Computed values

TM predicts that Fe$_3$B in No. 62 has a calculated energy gap of 0.0 eV.
GFN1-xTB (tight binding) gives 2H-NbS$_2$ (remark: doubtful: it relaxed to a cell whose proportions differ from the given one's by over 8%) an electronic density of states near the Fermi level (within about 0.2 eV) of 1.392 states/eV per atom.
PBEsol predicts that Cu$_7$Ru$_2$ in No. 71 has a bulk modulus B of 196 GPa.
GAM gives PdCu2Li2 in R-3m (on the lattice of PdCu2Zn2) an electronic density of states near the Fermi level (within about 0.2 eV) of 0.275 states/eV per atom.
GW (G0W0 from HSE06) gives ordered AgCNTe$_{0.75}$S$_{0.25}$ in No. 6 ((001) plane strained biaxially by +1.5%) a calculated smallest direct gap of 3.275 eV and a median energy of optical excitations of 7.140 eV.
PBEsol gives ordered Mg$_6$AgAl$_{0.5}$Ga$_{0.5}$ in No. 65 ((001) plane strained biaxially by -1%) an a-axis length of 6.357 Å, a b-axis length of 15.76 Å, a c lattice constant of 6.481 Å, a crystal density of 3.091 g/cm3, a mean NN distance of 2.929 Å and a shortest center-to-vertex distance in the Al coordination polyhedron of 2.886 Å.
LDA predicts that AsTe in No. 225 (under +3.6% shear between [001] and [110]) (remark: doubtful: the k-mesh, or the interpolation on it, may be too coarse) has an energy difference ΔE with respect to the unstrained lattice of 0.467 meV/atom and a shear stress τ of 0.264 GPa.
WC gives γ′-Co$_3$Al (spin-parallel state) an electronic density of states near the Fermi level (within about 0.2 eV) of 1.579 states/eV per atom, a mean magnitude of the group velocity on the Fermi surface of 1.578 10⁵ m/s, a degree of spin polarisation around E$_F$ of -77.76 % and a maximum site-projected spin moment of 1.312 μB.